Computed values

Crystal, Symmetry, Method, Remark, Excess enthalpy over a mechanical mixture of Imma AgAlSnSe4 and Imma LiAlSnSe4 [meV/atom]
LiAgAl2Sn2Se8, Imm2, OFR2, doubtful: it includes the strain energy of another functional's geometry, -0.328